[DFT-r2SCAN] CuP15 (P21/c), (012) surface: surface energy = 0.12 J m⁻²
[DFT-r2SCAN] rhombohedral HfTiC2(10-14) surface (R-3m, #166): surface energy = 1.77 J m⁻²
[r2SCAN+U+rVV10] triclinic Na4Fe5O10(1-20) surface (P-1, #2): surface energy = 0.80 J m⁻²
[DFT-r2SCAN] MoRe2Al (Fm-3m), (331) surface: surface energy = 2.99 J m⁻²
[DFT-r2SCAN] cubic Ni2AlO4(311) surface (Fd-3m, #227): surface energy = 1.59 J m⁻²
[r2SCAN+rVV10] Li3TaSe4 (P-43m), (110) surface: surface energy = 0.33 J m⁻²
[r2SCAN+rVV10] ScGaS3 (P31c), (10-12) surface (remark: perhaps lowered by a distortion): surface energy = 0.81 J m⁻²
[r2SCAN+U] WBO4 (I41/amd), (100) surface: surface energy = 1.14 J m⁻²
[DFT-r2SCAN] tetragonal CaAl4(112) surface (I4/mmm, #139): surface energy = 0.74 J m⁻²
[DFT-r2SCAN] tetragonal Ta3Si2(211) surface (I-42m, #121): surface energy = 2.29 J m⁻²
[DFT-r2SCAN] tetragonal Co3Rh3Al2(110) surface (P4/mmm, #123): surface energy = 2.21 J m⁻²
[DFT-r2SCAN] K3Pd8Hg (P3m1), (10-10) surface, another cut: surface energy = 0.69 J m⁻²
[DFT-PBEsol] half-Heusler TaCoSn(210) surface (F-43m, #216), spin-restricted: surface energy = 2.67 J m⁻²
[DFT-r2SCAN] LaBN2 (R-3c), (02-21) surface: surface energy = 1.39 J m⁻²
[DFT-r2SCAN] α-SrSiO3 (C2/c), (100) surface: surface energy = 0.88 J m⁻²
[DFT-r2SCAN] rhombohedral MgTi2O3(01-18) surface (R-3m, #166): surface energy = 1.65 J m⁻²
[DFT-r2SCAN] triclinic KNa3SiO4(10-1) surface (P-1, #2): surface energy = 0.51 J m⁻²
[DFT-r2SCAN] cubic K2Pd6Si(210) surface (Fm-3m, #225): surface energy = 0.79 J m⁻²
[DFT-r2SCAN] Bi8In3IrTa3SbO28 (P1), (010) surface (remark: may be polar): surface energy = 0.89 J m⁻²
[DFT-r2SCAN] monoclinic La3Tm2Ru2(100) surface (C2/c, #15): surface energy = 0.73 J m⁻²
[DFT-r2SCAN] Zr2W3Re (Pmma), (100) surface: surface energy = 3.20 J m⁻²
[r2SCAN+rVV10] monoclinic VO2F·H2O(10-2) surface (P21, #4): surface energy = 0.37 J m⁻²
[DFT-r2SCAN] CsPd2GeAs (P21/m), (001) surface: surface energy = 0.28 J m⁻²
[r2SCAN+U+rVV10] monoclinic Cu2O (cuprous oxide) (C2/m, #12), (401) face (remark: may be polar): surface energy = 1.20 J m⁻²
[r2SCAN+rVV10] trigonal Ga37As34(0001) surface (P3m1, #156): surface energy = 0.89 J m⁻²
[DFT-r2SCAN] monoclinic Ni5Pd7(40-3) surface (C2/m, #12): surface energy = 1.59 J m⁻²
[r2SCAN+rVV10] monoclinic K2Ba6Ge4Te5(112) surface (C2, #5): surface energy = 0.44 J m⁻²
[DFT-r2SCAN] orthorhombic In3GaSe3(011) surface (Pnnm, #58): surface energy = 0.31 J m⁻²
[r2SCAN+rVV10] tetragonal Th3PaC4(111) surface (P4/mmm, #123): surface energy = 1.35 J m⁻²
[DFT-r2SCAN] orthorhombic Hg2GeO4(001) surface (Fddd, #70): surface energy = 0.36 J m⁻²
[DFT-r2SCAN] LiAg23RuSb7O32 (C2), (100) surface: surface energy = 0.83 J m⁻²
[r2SCAN+rVV10] tetragonal LaDyO2Cl2(102) surface (P4mm, #99): surface energy = 0.82 J m⁻²